According to r2SCAN+rVV10, melt-quenched amorphous (ZnO)$_{0.532}$(SnO$_{2}$)$_{0.404}$(Ga$_{2}$O$_{3}$)$_{0.064}$ (remark: a learned potential made the glass) has a harmonic specific heat at 100 K of 0.192 kJ/(kg K), a harmonic specific heat at 150 K of 0.280 kJ/(kg K), a harmonic specific heat at 200 K of 0.347 kJ/(kg K), a harmonic specific heat at 250 K of 0.396 kJ/(kg K), a harmonic specific heat at 300 K of 0.432 kJ/(kg K) and a harmonic specific heat at 400 K of 0.478 kJ/(kg K).
At the r2SCAN with HSE06's shift level, melt-quenched amorphous (TiO$_{2}$)$_{0.578}$(ZrO$_{2}$)$_{0.353}$(Ta$_{2}$O$_{5}$)$_{0.07}$ (remark: a learned potential made the glass) shows a calculated Tauc optical gap of 4.219 eV and a refractive index at 633 nm of 2.307.
According to r²SCAN, melt-quenched amorphous Si$_{0.5}$Ta$_{0.44}$Ti$_{0.06}$O$_{1.903}$N$_{0.211}$ (remark: a learned potential made the glass) has a form. energy of -2.721 eV atom⁻¹.
According to r²SCAN, a-Cu$_{75}$Y$_{25}$ (at.%) (remark: a learned potential made the glass; this method failed its lab check) has a thermal conductivity κ at 100 K of 2.64 W/(m K), a thermal conductivity κ at 150 K of 3.75 W/(m K), a thermal conductivity κ at 200 K of 4.82 W/(m K), a thermal conductivity κ at 250 K of 5.87 W/(m K), a thermal conductivity κ at 400 K of 8.99 W/(m K) and a thermal conductivity κ at 500 K of 11.1 W/(m K).
At the r2SCAN+rVV10 level, melt-quenched amorphous Hf$_{0.6}$Al$_{0.2}$Zr$_{0.14}$Si$_{0.06}$O$_{0.778}$N$_{0.748}$ (remark: a learned potential made the glass; this method failed its lab check; its conductivities tend to be low) shows a thermal conductivity (Allen-Feldman, 100 K) of 0.369 W/(m K), a thermal conductivity (Allen-Feldman, 150 K) of 0.515 W/(m K), a thermal conductivity (Allen-Feldman, 200 K) of 0.632 W/(m K), a thermal conductivity (Allen-Feldman, 250 K) of 0.721 W/(m K), a thermal conductivity (Allen-Feldman, 400 K) of 0.871 W/(m K) and a thermal conductivity (Allen-Feldman, 500 K) of 0.919 W/(m K).
At the r2SCAN+rVV10 level, melt-quenched amorphous Si$_{0.56}$Zr$_{0.24}$Al$_{0.2}$O$_{0.76}$N$_{0.76}$ (remark: a learned potential made the glass) shows an ion-clamped dielectric constant of 4.04 and a static permittivity ε$_{s}$ of 11.9.
At the r2SCAN+rVV10 level, amorphous In51Ga32Al17 oxide (remark: a learned potential made the glass) shows a ρ of 5.81 g cm⁻³.
According to r²SCAN, amorphous Al74Lu26 oxide (remark: a learned potential made the glass) has an ε(0) of 10.647.
At the HSE level, electrons trapped by the film itself in melt-quenched amorphous Ge$_{20}$As$_{30}$Se$_{50}$ (at.%) (remark: this method missed its lab check; a learned potential made the glass; only 3 of 6 sites gave a value) shows a standard deviation over sites of the vertical charge transition level above the VBM, charge -2 to -1 of 0.12 eV.
At the r2SCAN with HSE06's shift level, melt-quenched amorphous (HfO$_{2}$)$_{0.84}$(SrO)$_{0.16}$ (remark: a learned potential made the glass) shows a calculated Tauc optical gap of 5.457 eV and a refractive index at 633 nm of 2.019.
According to r2SCAN+rVV10, melt-quenched amorphous Si$_{0.95}$Al$_{0.05}$O$_{0.067}$N$_{1.272}$ (remark: a learned potential made the glass; this method failed its lab check; its conductivities tend to be low) has a thermal conductivity (Allen-Feldman, 100 K) of 0.518 W/(m K), a thermal conductivity (Allen-Feldman, 150 K) of 0.857 W/(m K), a thermal conductivity (Allen-Feldman, 200 K) of 1.12 W/(m K), a thermal conductivity (Allen-Feldman, 250 K) of 1.33 W/(m K), a thermal conductivity (Allen-Feldman, 400 K) of 1.68 W/(m K) and a thermal conductivity (Allen-Feldman, 500 K) of 1.80 W/(m K).
According to HSE, Zr on La's site in amorphous LaAlO3 (remark: this method failed its lab check; a learned potential made the glass) has a σ[ε(+1/0)] over sites, level referenced to the VBM of 0.20 eV, a σ[ε(0/-1)] over sites, level referenced to the VBM of 0.28 eV and a σ[ε(+1/-1)] over sites, level referenced to the VBM of 0.17 eV.